First-principles data

Within GGA-PBEsol, a Mo dopant on a Zr site in ZrTi2N3 (P-3m1, No. 164) (site fraction 1/4) is found to have an energy of substitution of 2.7 eV.

A neutral missing Sn atom (8-fold site) in Sn2GeSiO8 (I-4, No. 82) (24-atom supercell, elemental reference states) was studied in PBE+D3(BJ) (remark: doubtful: it includes the strain energy of another functional's geometry), where its formation enthalpy equals 11.1 eV.

Within GGA-PBE, Sn2Si3Ge5 (Imm2, No. 44) is found to have a computed energy gap between occupied and unoccupied states of 0.000 eV.

Within DFT-LDA, a Zn5S4Te(100) slab (I-4m2, No. 119) (5.8-Å-thick slab) is found to have a VBM depth below vacuum of 5.2 eV.

Within revPBE+D3(BJ), a neutral Te-on-Bi antisite in a sheet of BiSbTe3 (20-atom cell, from the pure elements) (remark: doubtful: it includes the strain energy of another functional's geometry) is found to have a formation enthalpy of 1.3 eV.

Ta3MoO6 (R3, No. 146) was studied in r²SCAN+rVV10 (remark: doubtful: it includes the strain energy of another functional's geometry), where its ΔEf equals -2.2 eV per atom.

Within r²SCAN, Lu substituting for La in La2Mg17 (R-3m) (1 in 4) is found to have an electronic density of states near the Fermi level (within about 0.4 eV) of 0.419 states/eV per atom.

The (111) surface of CaSr3 (Pm-3m) (6.8 Å film) was studied in GGA-PBE, where its computed band gap equals 0.0 eV.

Within GGA-PBE, Al5Cu2Ni3 (C2/m, No. 12) is found to have an electronic density of states near the Fermi level (within about 0.4 eV) of 0.346 states/eV per atom and a mixing energy relative to AlCu and AlNi in the C2/m structure of -19.74 meV/atom.

Within PBE+D3(BJ), a sheet of Sn2GeTe2Se4 (remark: doubtful: it includes the strain energy of another functional's geometry) is found to have an alloy formation energy referenced to the corresponding Sn2GeSe6 and Sn2GeTe6 sheets of 8.055 meV/atom.

Within GGA-PBE, the (010) surface of MgSnO2 (P21/m) (7.0 Å film) is found to have an electron affinity (EA) of 2.9 eV.

Within TPSS, the (010) surface of GeSnO4 (Cmmm) (10.0 Å film) is found to have an electron affinity (EA) of 6.0 eV.

Within GGA-PBEsol, HfTi3O8 (C222, No. 21) is found to have a volume per atom of 12 A^3/atom.

ilmenite-type NaNbO3 (R-3) was studied in DFT-LDA, where its computed band gap equals 4.1 eV. In experiments on NaNbO3 (Pbcm), the band gap is 3.28 eV (approximate).

A two-dimensional crystal of GeBi2Te4 (R3m, No. 160) (1 monolayer) was studied in DFT-LDA (remark: doubtful), where its VBM depth below vacuum equals 5.2 eV.

NbSi2C3 (P3m1, No. 156) was studied in MACE-MPA-0 (machine-learned potential) (remark: without LO-TO splitting), where its maximum zone-center phonon frequency (no LO-TO splitting) equals 715 cm^-1.

Within DFT-LDA, a two-dimensional crystal of TiPI (P3m1, No. 156) (number of layers: 2) (remark: doubtful) is found to have a work function φ of 3.9 eV.

cubic Laves phase SrIr2 was studied in LAK, where its electronic density of states near the Fermi level (within about 0.4 eV) equals 0.876 states/eV per atom.

Li4Mg2Ag8ZnCd (P2/m, No. 10) was studied in SevenNet-0 (machine-learned potential), where its modulus of rigidity (Hill average) equals 8.43 GPa, its Hill Young's modulus EH equals 24.10 GPa, its ω_max(Γ) of the simulation cell equals 279.5 cm^-1 and its mixing energy relative to Li2MgAg4Cd and Li2MgAg4Zn in the R-3m structure equals -1.114 meV/atom.

A Ba dopant on a Sr site in orthorhombic SrCuO2 (site fraction 1/8) was studied in GGA-PBEsol, where its length of lattice vector a equals 3.623 Å, its b-axis lattice constant equals 16.04 Å, its lattice parameter c equals 3.932 Å, its avg. dopant–NN distance (7 neighbors) equals 2.692 Å and its relative change in volume per atom equals 1.857 %.

FeNi2 (I4/mmm, No. 139) was studied in r²SCAN, where its electronic density of states near the Fermi level (within about 0.2 eV) equals 0.645 states/eV per atom, its average Fermi velocity equals 4.664 10⁵ m/s, its DOS spin polarization near EF equals -58.52 % and its largest local spin magnetic moment μ_spin equals 2.949 μ_B.

Cu2Bi2Al2S3Cl8 (P63/m, No. 176) was studied in GGA-PBE, where its computed lowest direct band-gap energy E_dir equals 1.241 eV.

A neutral Mg vacancy in half-Heusler LiMgBi (F-43m) (24-atom cell) was studied in AM05, where its computed maximum gap around the Fermi energy equals 0.433 eV and its computed energy gap between occupied and unoccupied states equals 0.000 eV. Experiment gives undoped LiMgBi (antifluorite type, F-43m) a band gap of 0.4 eV.

Fe2CoNi (P4/mmm) was studied in r²SCAN, where its electronic density of states near the Fermi level (within about 0.2 eV) equals 0.967 states/eV per atom, its average Fermi velocity equals 3.154 10⁵ m/s, its DOS spin polarization near EF equals -71.63 % and its largest local spin magnetic moment μ_spin equals 2.999 μ_B.